| Formula | Symmetry | System | Method | Remark | Result |
|---|---|---|---|---|---|
| Rb₂LiIrBr₆ | P3̄m1, No. 164 | - | vdW-DF2 | - | volume 32.0 Å³/atom |
| K₂YBiSe₃S | Pm, No. 6 | - | DFT-r2SCAN | - | calculated band gap 2.30 eV |
| CuMo5 | Cmmm | - | vdW-DF3-opt2 | - | calculated band gap 0.00 eV |
| ScTaP2 | R-3m | - | DFT-PBEsol | without LO-TO splitting | highest zone-center phonon 375 cm-1 |
| Zr₂P₂TeSe | Imm2, No. 44 | - | DFT-HSE06 | - | formation energy -1.14 eV/atom |
| Zr5TaIr2 | P-4m2 | - | DFT-HSE06 | - | calculated band gap 0.00 eV |
| Hf₂Co | I4/mcm, No. 140 | - | SCAN+rVV10 | - | formation energy -0.30 eV/atom |
| Ag₂HgSnSTe₃ | Cm, No. 8 | at 4 GPa | DFT-PBEsol | - | lattice constant a 8.494 Å; lattice constant b 8.747 Å; lattice constant c 7.283 Å; density 7.185 g/cm³; mean distance to the nearest neighbour 2.545 Å; shortest distance from S to its first shell of neighbours 2.402 Å |
| B19 TiPd | Pmma, No. 51 | biaxial ε∥ = +1.2%, (100) plane | HSE12 | without LO-TO splitting | highest zone-center phonon 235 cm-1 |
| Cs₂Li₂SSe | P4mm, No. 99 | - | DFT-PBEsol | - | hole mass (harmonic mean over directions) 1.049 m_e; shear modulus (Hill average) 14.09 GPa; Young's modulus (Hill average) 34.78 GPa; elastic constant C11 44.24 GPa; elastic constant C12 10.79 GPa |
| K2PF5 | I4mm | - | DFT-HSE06 | - | electron effective mass 1.02 m_e |
| Hf₄AsC₂S | P6̄m2, No. 187 | - | DFT-PBEsol | without LO-TO splitting | highest zone-center phonon 585 cm-1 |
| Pt6AuBi | Fm-3m | - | DFT-HSE06 | - | density of states within about 0.2 eV of the Fermi level 0.591 states/eV per atom |
| Cs2SrFeO6 | Fm-3m | - | DFT-HSE06 | not the ground state; doubtful | calculated band gap 0.58 eV |
| Rb2TaSCl5 | I4mm | - | rev-vdW-DF2 | - | volume 27.7 Å³/atom |
| Fr₄ZnAs₂ | R3̄m, No. 166 | - | PET-MAD-S 1.6 (machine-learned potential) | - | volume 46.0 Å³/atom |